DFT results

GeI2Lu2 (space group R-3m, #166) by r2SCAN => crystal density 7.01 g/cc, E_compound − E_competing phases -57 meV per atom, cohesive energy 4.33 eV atom⁻¹
InRhTb4 (space group F-43m, #216) by r2SCAN => crystal density 8.92 g/cc, E_compound − E_competing phases -30 meV per atom, DOS at the Fermi level 0.56 per eV per atom
Mg6Pt (space group Cmcm, #63) by r2SCAN => crystal density 3.98 g/cc, E_compound − E_competing phases 7 meV per atom, cohesive energy 2.63 eV atom⁻¹, DOS at the Fermi level 0.34 per eV per atom
Ti4AgCdC2 (space group P-6m2) by r2SCAN => crystal density 6.23 g/cc, E_compound − E_competing phases 36 meV per atom, cohesive energy 5.31 eV atom⁻¹, DOS at the Fermi level 0.56 per eV per atom